Calculated properties

Formula & Symmetry & Theory & VB1–VB2 splitting [eV] \\
\hline
BaS₃O₉ & P2₁ & DFT-r2SCAN & 0.00 \\
Bi₂GeO₅ & C2/c & DFT-r2SCAN & 0.00 \\